Calculated properties

According to r2SCAN, Sr(SH)2 [R-3m] has a density of 2.31 g/cm³, a formation energy ΔEcp relative to the most competing phases of 127 meV/atom and a cohesion energy of 3.44 eV per atom.